a (100)-oriented tetragonal MgGa2SiAs4 surface (I-42m) (thickness t = 5.8 Å) was studied in GGA-PBEsol, where its E_surf equals 0.89 J m⁻².

a (110)-oriented tetragonal intermetallic Ta5W3 surface (P4/mmm) (thickness t = 4.6 Å) was studied in EAM (force field), where its E_surf equals 2.11 J m⁻².

a (100)-oriented tetragonal K2HgGeSe4 surface (I-42m) (thickness t = 7.9 Å) was studied in HSE, where its E_surf equals 0.16 J m⁻².

The (001) surface of Ti2AlO5 (Cmcm) (9.7 Å film) was studied in r²SCAN, where its E_surf equals 1.60 J m⁻².

A (001) slab of monoclinic Cu2ZrS3 (copper zirconium sulfide) (C2/m) (thickness t = 12.8 Å) was studied in r²SCAN+rVV10, where its E_surf equals 0.62 J m⁻².

Within HSE, a (11-20) slab of trigonal Mg2CdHgTe4 (magnesium cadmium mercury telluride) (P3m1) (thickness t = 11.4 Å) is found to have an E_surf of 0.23 J m⁻².

Within r²SCAN+SOC, the (110) surface of Zr2Pt3Si4 (Cmce) (7.6 Å film) (remark: doubtful: it includes the strain energy of another functional's geometry) is found to have an E_surf of 1.48 J m⁻².

The (11-20) surface of InAl4As4Sb (R3m) (4.1 Å film) was studied in SG4 (remark: doubtful: it includes the strain energy of another functional's geometry), where its E_surf equals 0.55 J m⁻².

a (010)-oriented orthorhombic intermetallic La2RhSn4 surface (Amm2) (thickness t = 4.6 Å) was studied in HSE (remark: doubtful: it includes the strain energy of another functional's geometry), where its E_surf equals 0.99 J m⁻².

Within GGA-PBEsol, a (11-20) slab of rhombohedral MgPbS2 (magnesium lead sulfide) (R-3m) (thickness t = 3.9 Å) is found to have an E_surf of 0.32 J m⁻².

A (111) slab of cubic PtO2 (platinum(IV) oxide) (Pa-3) (thickness t = 8.5 Å) was studied in rMS-RPBEl (remark: doubtful: it includes the strain energy of another functional's geometry), where its E_surf equals 1.12 J m⁻².

The (010) surface of Ti3Ru (Cmcm) (8.8 Å film) was studied in HSE12s (remark: doubtful: it includes the strain energy of another functional's geometry), where its E_surf equals 2.12 J m⁻².

a (10-10)-oriented hexagonal intermetallic Sc3Rh2In3 surface (P-62m) (thickness t = 19.2 Å) was studied in LDA (remark: doubtful: it includes the strain energy of another functional's geometry), where its E_surf equals 1.69 J m⁻².

Within LDA, a (110)-oriented tetragonal intermetallic Sc3ZnAl2 surface (P4/mmm) (thickness t = 9.3 Å) (remark: doubtful: it includes the strain energy of another functional's geometry) is found to have an E_surf of 1.57 J m⁻².

A (101) slab of tetragonal Nb4AlB (niobium aluminum boride) (P4/mcc) (thickness t = 7.7 Å) was studied in vdW-DF2 (remark: doubtful: it includes the strain energy of another functional's geometry), where its E_surf equals 2.14 J m⁻².

A (11-20) slab of rhombohedral YFeGe2 (yttrium iron germanide) (R-3m) (thickness t = 4.0 Å) was studied in HSE (remark: not the ground state; doubtful: it includes the strain energy of another functional's geometry), where its E_surf equals 0.89 J m⁻².